[MACE-MPA-0 (machine-learned potential)] Mg2CdZnTe4 (R3m, No. 160): C44 = 11.07 GPa, VRH Poisson's ratio = 0.337, polycrystalline P-wave velocity = 3.474 km s⁻¹, transverse sound velocity vt of the polycrystalline aggregate = 1.723 km s⁻¹, Debye temperature (elastic) = 178.0 K
[mBEEF] SnSi2Ge6C (Cm) (remark: doubtful: it includes the strain energy of another functional's geometry): enthalpy of formation = 0.3 eV per atom